Calculations on randomly distributed Re_Cu substitutional defects in Cu in Fm-3m, #225 (12.0 per 100 lattice sites) with PBEsol yield a typical Re–Re nearest-neighbor distance of 2.45 Å, a typical d_NN(Re→Cu) of 2.55 Å and a typical Cu–Cu nearest-neighbor distance of 2.50 Å.